DFT results

a bilayer of GaSe-type GaInS2 (S-Ga-In-S from the bottom) on GaSe-type GaInS2 (S-In-Ga-S from the bottom) midway between AbbA BaaB and AbbA CbbC stacking, sites lettered from the bottom, anions in capitals by r²SCAN+rVV10 (remark: not checked against measurements) → energy relative to AbbA BaaB stacking 17.16 meV per unit cell, perpendicular distance between facing atomic planes of neighbouring layers 3.260 Å
a bilayer of GaSe-type Ga2SeTe (Te-Ga-Ga-Se from the bottom) on GaSe-type Ga2SeTe (Se-Ga-Ga-Te from the bottom) midway between AbbA BaaB and AbbA CbbC stacking, sites lettered from the bottom, anions in capitals by r²SCAN+rVV10 (remark: not checked against measurements) → energy relative to AbbA BaaB stacking 19.84 meV per unit cell, perpendicular distance between facing atomic planes of neighbouring layers 3.732 Å
a bilayer of GaSe-type Ga2SSe (Se-Ga-Ga-S from the bottom) on GaSe-type Ga2SSe (S-Ga-Ga-Se from the bottom) in AbbA AccA stacking, sites lettered from the bottom, anions in capitals by r²SCAN+rVV10 (remark: not checked against measurements) → energy relative to AbbA BaaB stacking 62.01 meV per unit cell, perpendicular distance between facing atomic planes of neighbouring layers 3.941 Å